Calculated properties

- hydroxylated monoclinic HfO₂ (1̄11) facet with 2.3 terminal OH and 2.3 μ-OH groups per nm², surface Hf atom (bonded to 7 O; 1.6 Å below the adsorbate-free surface's top heavy atom) beside intact adsorbed SiH2(NMe2)2, coverage 0.76 per nm²: r²SCAN ΔSCF on r²SCAN+rVV10 geometries (remark: its lab check passed, but had no case like this; a bond of the surface opens; less sure for a transition metal in a compound) hafnium 4f7/2 core-electron binding energy shift (ΔCEBE) from the same level in the substrate -0.08 eV, ΔBE_initial(Hf 4f7/2) vs. substrate peak -0.23 eV, final-state term of ΔEB(Hf 4f7/2) relative to the substrate peak 0.15 eV